PET-OMAD-S (machine-learned potential) gives orthorhombic HfTiGe2 (Pmma) a Hill shear modulus of 46.63 GPa and a Young's modulus E in the Hill approximation of 124.1 GPa. PET-OMat-S (machine-learned potential) predicts that rhombohedral ScBi2FeO6 (R3) (remark: not the ground state) has a Hill shear modulus of 48.31 GPa, a Young's modulus E in the Hill approximation of 125.4 GPa, an elastic tensor component C11 of 206.2 GPa, an elastic tensor component C12 of 105.3 GPa, an elastic tensor component C13 of 50.55 GPa and an elastic tensor component C33 of 141.6 GPa. PET-OMat-S (machine-learned potential) predicts that cubic YTiS3 (Pm-3m) has a Hill shear modulus of 26.73 GPa, a Young's modulus E in the Hill approximation of 73.18 GPa, an elastic tensor component C11 of 165.2 GPa, an elastic tensor component C12 of 57.04 GPa and an elastic tensor component C44 of 15.98 GPa. PBE gives hexagonal yttrium nitride (P6_3/mmc) (initially NiAs-type) a Hill shear modulus of 86.14 GPa, a Young's modulus E in the Hill approximation of 216.0 GPa, an E − E_rocksalt of 354.5 meV/atom, a Voigt-Reuss-Hill Poisson ratio ν_VRH of 0.254 and a longitudinal sound velocity vl (polycrystalline) of 6.791 km/s. PET-MAD-S 1.6 (machine-learned potential) gives cubic AuBe (P2_13) a Hill shear modulus of 53.11 GPa, a Young's modulus E in the Hill approximation of 142.3 GPa, an elastic tensor component C11 of 214.6 GPa, an elastic tensor component C12 of 115.2 GPa and an elastic tensor component C44 of 55.49 GPa. SevenNet-0 (machine-learned potential) gives Nb6CN2 (P312) a Hill shear modulus of 69.69 GPa, a Young's modulus E in the Hill approximation of 192.4 GPa, an elastic tensor component C11 of 354.9 GPa, an elastic tensor component C12 of 216.9 GPa, an elastic tensor component C13 of 226.6 GPa and an elastic tensor component C33 of 368.1 GPa. SevenNet-l3i5 (machine-learned potential) gives tetragonal Pb2TiNbO6 (P4/mmm) a Hill shear modulus of 70.36 GPa, a Young's modulus E in the Hill approximation of 184.3 GPa, an elastic tensor component C11 of 285.9 GPa, an elastic tensor component C12 of 98.43 GPa, an elastic tensor component C13 of 101.0 GPa and an elastic tensor component C33 of 278.5 GPa. PET-OMat-S (machine-learned potential) gives monoclinic K2GeBr6 (P2_1/c) a Hill shear modulus of 3.70 GPa, a Young's modulus E in the Hill approximation of 9.65 GPa, an energy relative to the P4/mnc phase of -4.16 meV/atom, a Voigt-Reuss-Hill Poisson ratio ν_VRH of 0.304, a longitudinal sound velocity vl (polycrystalline) of 1.966 km/s and a shear sound speed (polycrystalline) of 1.044 km/s. MACE-MPA-0 (machine-learned potential) gives orthorhombic TaAlB4 (Pmmm) a Hill shear modulus of 144.6 GPa and a Young's modulus E in the Hill approximation of 369.7 GPa. SevenNet-l3i5 (machine-learned potential) gives rhombohedral ScGa2AlO6 (R3) a Hill shear modulus of 84.76 GPa, a Young's modulus E in the Hill approximation of 221.6 GPa, an elastic tensor component C11 of 342.0 GPa, an elastic tensor component C12 of 159.9 GPa, an elastic tensor component C13 of 109.9 GPa and an elastic tensor component C33 of 293.1 GPa. PET-OMat-S (machine-learned potential) predicts that tetragonal IrCu3 (I4/mmm) has a Hill shear modulus of 52.03 GPa, a Young's modulus E in the Hill approximation of 142.4 GPa, an elastic tensor component C11 of 212.5 GPa, an elastic tensor component C12 of 168.1 GPa, an elastic tensor component C13 of 164.0 GPa and an elastic tensor component C33 of 208.9 GPa. PBEsol predicts that rock salt silver bromide (initial space group P21/m) has a Hill shear modulus of 10.51 GPa, a Young's modulus E in the Hill approximation of 29.56 GPa, an E − E_rocksalt of 0.03 meV/atom, a Voigt-Reuss-Hill Poisson ratio ν_VRH of 0.406, a longitudinal sound velocity vl (polycrystalline) of 3.123 km/s and a shear sound speed (polycrystalline) of 1.241 km/s. In experiments on it, the shear modulus is 8.89 GPa (rock salt, 298 K, Hill average of single-crystal constants, ultrasonic pulse), the Young's modulus is 25.3 GPa, the Poisson's ratio is 0.401 (isotropic-solid value) and the longitudinal speed of sound is 3.06 km/s (low temperature, LA phonon velocity near zone centre). PET-OMat-S (machine-learned potential) predicts that tetragonal InAlP2 (P-4m2) has a Hill shear modulus of 37.57 GPa, a Young's modulus E in the Hill approximation of 95.83 GPa, an elastic tensor component C11 of 129.6 GPa, an elastic tensor component C12 of 30.99 GPa, an elastic tensor component C13 of 54.11 GPa and an elastic tensor component C33 of 102.2 GPa. PBE+D3(BJ) predicts that hexagonal indium monotelluride (P6_3/mmc) (at 2 gigapascals) has a Hill shear modulus of 16.53 GPa, a Young's modulus E in the Hill approximation of 42.94 GPa, an elastic tensor component C11 of 59.72 GPa, an elastic tensor component C12 of 24.77 GPa, an elastic tensor component C13 of 21.58 GPa and an elastic tensor component C33 of 65.20 GPa. PET-OMat-S (machine-learned potential) predicts that Be3CdS3Se (R3m) has a Hill shear modulus of 39.65 GPa, a Young's modulus E in the Hill approximation of 100.2 GPa, an elastic tensor component C11 of 117.4 GPa, an elastic tensor component C12 of 35.52 GPa, an elastic tensor component C13 of 40.38 GPa and an elastic tensor component C33 of 180.7 GPa. PET-OMat-S (machine-learned potential) predicts that rhombohedral TiNbCAs (R3m) has a Hill shear modulus of 76.30 GPa, a Young's modulus E in the Hill approximation of 200.1 GPa, an elastic tensor component C11 of 272.3 GPa, an elastic tensor component C12 of 112.3 GPa, an elastic tensor component C13 of 141.0 GPa and an elastic tensor component C33 of 254.3 GPa. PET-OMat-S (machine-learned potential) predicts that hexagonal NbV4MoC6 (P-6m2) has a Hill shear modulus of 153.5 GPa, a Young's modulus E in the Hill approximation of 395.2 GPa, an elastic tensor component C11 of 517.5 GPa, an elastic tensor component C12 of 180.5 GPa, an elastic tensor component C13 of 169.0 GPa and an elastic tensor component C33 of 743.3 GPa. PBE gives ZnZrF6 (Fm-3m) a Hill shear modulus of 29.07 GPa, a Young's modulus E in the Hill approximation of 77.68 GPa, an elastic tensor component C11 of 161.6 GPa, an elastic tensor component C12 of 37.45 GPa and an elastic tensor component C44 of 16.53 GPa. PET-OMat-S (machine-learned potential) gives tetragonal CsKAu2 (P4/mmm) a Hill shear modulus of 6.15 GPa, a Young's modulus E in the Hill approximation of 15.82 GPa, an elastic tensor component C11 of 21.80 GPa, an elastic tensor component C12 of 7.50 GPa, an elastic tensor component C13 of 9.88 GPa and an elastic tensor component C33 of 14.70 GPa. PET-MAD-S 1.6 (machine-learned potential) gives NbP (P63/mmc) (started as NiAs type) a Hill shear modulus of 112.4 GPa, a Young's modulus E in the Hill approximation of 276.6 GPa, an energy relative to the I41md phase of 61.70 meV/atom, a Voigt-Reuss-Hill Poisson ratio ν_VRH of 0.230, a longitudinal sound velocity vl (polycrystalline) of 7.049 km/s and a shear sound speed (polycrystalline) of 4.174 km/s. PBEsol gives cubic Li3BaGaTe4 (P-43m) a Hill shear modulus of 2.39 GPa, a Young's modulus E in the Hill approximation of 6.99 GPa, an elastic tensor component C11 of 44.30 GPa, an elastic tensor component C12 of 23.89 GPa and an elastic tensor component C44 of 0.31 GPa. PBEsol gives geikielite (magnesium titanate) a Hill shear modulus of 88.87 GPa, a Young's modulus E in the Hill approximation of 227.5 GPa, an elastic tensor component C11 of 329.0 GPa, an elastic tensor component C12 of 143.1 GPa and an elastic tensor component C13 of 90.55 GPa. rigid-ion Morse (force field) predicts that tetragonal Mg4ZnO5 (I4/m) has a Hill shear modulus of 103.2 GPa, a Young's modulus E in the Hill approximation of 258.1 GPa, an elastic tensor component C11 of 305.0 GPa, an elastic tensor component C12 of 104.2 GPa, an elastic tensor component C13 of 108.6 GPa and an elastic tensor component C33 of 298.6 GPa. SevenNet-l3i5 (machine-learned potential) gives orthorhombic Cd3ZnF8 (Cmmm) a Hill shear modulus of 23.81 GPa, a Young's modulus E in the Hill approximation of 65.08 GPa, a Voigt-Reuss-Hill Poisson ratio ν_VRH of 0.367, a longitudinal sound velocity vl (polycrystalline) of 4.709 km/s, a shear sound speed (polycrystalline) of 2.159 km/s and a Debye temperature from elastic constants of 293.5 K.